{"compound": "Mn2TlV", "space_group": "Fm-3m, no. 225", "method": "PBE", "remark": "doubtful: it includes the strain energy of another functional's geometry", "formation energy [eV per atom]": 0.34}
{"compound": "WCoB", "space_group": "Pnma", "method": "PBE", "formation energy [eV per atom]": -0.44}
{"compound": "Ge2Si2Ti3V", "space_group": "Pmmm, no. 47", "method": "rSCAN", "remark": "doubtful: it includes the strain energy of another functional's geometry", "formation energy [eV per atom]": -0.41}
{"compound": "Ga5In5La2Ni", "space_group": "I-4m2, no. 119", "method": "PET-OMat-S (machine-learned potential)", "formation energy [eV per atom]": -0.30}
{"compound": "HfO9Sr3Ti2", "space_group": "P4/mmm, no. 123", "method": "r2SCAN", "formation energy [eV per atom]": -3.49}
{"compound": "ZrTi4N5", "space_group": "Immm", "method": "r2SCAN", "formation energy [eV per atom]": -1.94}
{"compound": "K2HgSnCl6", "space_group": "P4/mmm", "method": "PBE", "formation energy [eV per atom]": -1.29}
{"compound": "AsIZn2", "space_group": "R3m, no. 160", "method": "PBEsol", "formation energy [eV per atom]": -0.29}
{"compound": "Ge2MgO6Zn", "space_group": "R3, no. 146", "method": "MACE-MPA-0 (machine-learned potential)", "formation energy [eV per atom]": -1.92}
{"compound": "CoF6FeNa2", "space_group": "C2/m, no. 12", "method": "PBEsol", "remark": "doubtful: it includes the strain energy of another functional's geometry", "formation energy [eV per atom]": -2.16}
{"compound": "Cr2MoPb6", "space_group": "C222, no. 21", "method": "PBEsol", "remark": "not the ground state; doubtful: it includes the strain energy of another functional's geometry", "formation energy [eV per atom]": 0.64}
{"compound": "AlLa2O6Ru", "space_group": "P4/mmm, no. 123", "method": "RPBE", "remark": "doubtful: it includes the strain energy of another functional's geometry", "formation energy [eV per atom]": -2.40}